Calculated properties

r²SCAN+rVV10 predicts that interstitial Li in Mg2Hf3Se8 (P213) has a V(host + one Li atom) − V(host) of 5.3 Å^3 and a change in total magnetization of the cell upon insertion of one Li atom of 0.00 Bohr magnetons.